{"formula": "AuAsS", "sg": "No. 29", "xc": "r2SCAN+rVV10", "computed least direct gap [eV]": 0.87}
{"formula": "C15 LaNi2", "sg": "Fd-3m", "xc": "phonons alone in r2SCAN, at 300 K", "mean free path of electrons at 300 K in r2SCAN [nm]": 5.0}
{"formula": "CuFe2V3O12", "sg": "No. 2", "xc": "r2SCAN+U", "density [g/cm³]": 3.73, "energy above competing phases [meV/atom]": 31}
{"formula": "Ti8C3N4", "sg": "No. 166", "xc": "r2SCAN meta-GGA", "formation energy [eV per atom]": -1.50}